Simulation summary

pyrite-type SnO2 (space group Pa-3), Pd substituting for Sn, 1 in 8 | HSE12s | calculated largest Eg near the Fermi energy: 3.818 eV | calculated energy of the lowest unoccupied state relative to the highest occupied state: 3.818 eV [expt.: undoped SnO2 (tetragonal): band gap = 3.6 eV (bulk value)]